Computed values

the gas-phase oxidative addition Cu(hfac) + CH3OH → CuH(CH3O)(hfac) (hfac: hexafluoroacetylacetonate) was studied in ωB97X-D3(BJ) (remark: a species has a lower, rearranged form), where its Hirshfeld atomic charge q(Cu) in the product equals 0.60 e.
a single H adatom on Fe(100) was studied in transition-state theory on RPBE (remark: the same calculation in r2SCAN+rVV10 missed its lab check on barriers), where its single-path hopping rate in the most favourable direction at 25 °C equals 1.9e+12 s⁻¹.
the transition state of the gas-phase protolysis Ta(N(CH3)2)5 + CH3CH(CH3)OH → Ta(CH3CH(CH3)O)(N(CH3)2)4 + HN(CH3)2 (singlet PES) was studied in ωB97X-D3(BJ), where its magnitude of the imaginary wavenumber equals 502 cm⁻¹ and its sum of Hirshfeld charges on the atoms of the first reactant equals -0.05 e.
Within r2SCAN, vacancy-assisted Sn migration in TaN (space group P-6m2, #187) (occupying the N lattice site, associated with a missing N atom) (remark: this method missed its lab check; may not be converged with the cell's size; a structure wasn't relaxed in its final electronic state) is found to have an activation energy of diffusion at a fixed vacancy concentration of 3.98 eV.
Within RPBE//r2SCAN+rVV10, the ligand transfer F* + Al(CH3)3 → CH3* + AlF(CH3)2, which hands CH3 to a top Sc atom (originally bonded to 5 F) on ScF3(100) at its fivefold site (1.62 nm² cell) (remark: not checked against measurements) is found to have an E_ads before reaction (negative = bound) of -0.40 eV and an energy change of reaction, separated reactants to products after desorption of 0.90 eV.
gaseous SnCl3(StBu) (name: (tert-butanethiolato)trichlorotin) was studied in binary-encounter-Bethe (BEB) theory on Hartree-Fock orbitals with an ωB97M-V threshold (remark: this method missed its lab check), where its maximum total EI cross section equals 25.3 Å².
Within LAK on r2SCAN geometries, an O atom (bonded to 2 Ga and 1 Zn at 1.83 to 1.99 Å) in amorphous GaZnO_x (Ga/Zn = 5/1) (quenched structure 4, no defects) (remark: such values missed their lab check; a learned potential made the glass) is found to have an oxygen-17 quadrupolar coupling C_Q of 5.02 MHz.
Co substituting for Al at the Σ5 (210)[001] symmetric tilt grain boundary in CsCl-type RuAl (2.51 solute atoms per nm²) was studied in PBEsol (remark: the functionals differ on the solute's moment), where its Co impurity moment equals 1.36 μB.
A surface Ge atom (bonded to 3 Ge, and to B of the adsorbate; 0.4 Å below the adsorbate-free surface's top heavy atom) beside intact adsorbed BCl3 on Ge(100)-p(2×2) (clean, buckled dimers) (adsorbed at a surface density of 0.78 × 10¹⁴ per cm²) was studied in HSE06 ΔSCF on r2SCAN+rVV10 geometries (remark: its lab check passed, but had no case like this; partly dissociated, with a bond stretched by over 18%; a 3p hole stands in for the 3d one; at best metastable, as a reacted form is lower), where its Ge 3d5/2 BE (vs. E_vac of the adsorbate-free surface, one-point calibration to experiment) equals 33.77 eV and its ΔEB(Ge 3d5/2) relative to the substrate line equals -0.06 eV.
Within RPBE on rescaled r2SCAN geometries, a freestanding 4.09 nm (110) film of WSi2 (space group I4/mmm, #139) (number of atomic layers: 18, T: 300 K, transport axis: [1-10]) (remark: not checked against measurements) is found to have a ballistic Landauer conductance per unit width at μ − EF = -0.2 eV of 12.4 G₀/nm, a ballistic Landauer conductance per unit width at μ − EF = -0.1 eV of 10.7 G₀/nm, a ballistic Landauer conductance per unit width at μ − EF = +0.1 eV of 12.9 G₀/nm and a ballistic Landauer conductance per unit width at μ − EF = +0.2 eV of 12.2 G₀/nm.
F on Se's site in free-standing monolayer GeSe (puckered) was studied in r2SCAN+rVV10+SOC (remark: the same atoms are lower as another defect; such values missed their lab check), where its (-1/0) acceptor level above the valence band equals 0.74 eV, its (-1/0) acceptor level below the conduction band equals 0.83 eV and its ε(0/-1) vs. vacuum equals -4.23 eV.
Within r2SCAN on r2SCAN+rVV10 geometries, an N atom (bonded to 2 C and Ti) of intact adsorbed Ti(NMe2)4 on bare W(110) (coverage 0.88 per nm²) (remark: at best metastable, as a reacted form is lower; the hole is probably overscreened in this small cell; a charge-transfer final state, so the main line may lie higher) is found to have a net Bader charge of the core-ionized nitrogen atom, core-hole charge included of -1.18 e and a number of electrons gained by the adsorbate on core-hole formation from Bader analysis, which overestimates the charge transfer of 0.77.
Within DD-RSH-CAM, Er on Pb's site in tetragonal PbTiO3 (space group P4mm) (remark: this method missed its lab check on levels) is found to have a no-phonon line energy for hole trapping by the defect in charge state 0 of 2.91 eV, an E_rel (h⁺ capture at q = 0) of 1.06 eV, a mean phonon energy Eph for capture of a hole by the 0 charge state of 78 meV, a lower bound on the Huang–Rhys factor S for hole capture in charge state 0 of 13.7, a classical barrier for nonradiative hole capture in charge state 0 of 0.80 eV and an emission peak energy for radiative hole capture in charge state 0 of 1.85 eV.
Within HSE06 on r2SCAN geometries, an O atom (bonded to 1 In and 2 Ga; 3.18 Å from the defect) at an O vacancy holding one H (charge -1; as H on metal; the missing O was bonded to 2 In, 1 Ga and 1 Zn; nearest metals In at 2.1 Å, Zn at 2.1 Å, Ga at 2.3 Å, In at 2.9 Å and Ga at 3.4 Å) in amorphous mixed oxide of indium, gallium and zinc in the atomic proportions 2:3:1 (remark: such values missed their lab check; a learned potential made the glass; it may ionize in a larger cell; metals trap two of the electrons, and in HSE06 such forms are almost never as stable as charge +1) is found to have an oxygen-17 quadrupolar coupling C_Q of 6.10 MHz.
The reaction B-O + HCl → B-Cl + H-O of one molecule with one B-O bond in BSG dielectric containing four boron atoms per 15 silicon atoms (represented by Si30B8O72) (local environment of one typical 1.36 Å bond: 3 O around the attacked B, 1 B and 1 Si around the departing O, with a 143° bond angle at the latter) was studied in PBE0-D3(BJ) on r2SCAN+rVV10 geometries (remark: barely checked against measurements; the glass is a bond-switching model; probably about 0.2 eV too low, to judge by coupled cluster on molecules; the highest of 2 saddles), where its TS energy (relative to the isolated molecule and bare glass) equals 1.07 eV and its transition-state energy above the molecule's lowest state beside the bond equals 1.09 eV.
the Si-C bond-breaking step in wet etching of low-k OSG (modeled by the Si(OSiH3)(OH)2-CH3 cluster) by HF plus H3O⁺ in water (with 3 extra water molecules treated explicitly, 1 mol L⁻¹ preassembled etchant, via an associative pathway) was studied in ωB97M-V/SMD//B3LYP-D4 (remark: this method missed its lab check), where its electronic energy of the reactant complex relative to the isolated reactants equals -39.6 kJ/mol, its electronic energy ΔE of transition state 1 (hydrogen transfer and Si–F bond formation) referenced to the free reactants equals -0.7 kJ/mol, its electronic energy of the adduct intermediate relative to the separated reactants equals -52.5 kJ/mol, its E_elec of transition state TS2 (Si–C cleavage with 2-fold H transfer) relative to the sum of the isolated reactant energies equals 91.5 kJ/mol and its electronic energy ΔE of the product complex referenced to the free reactants equals -147.8 kJ/mol.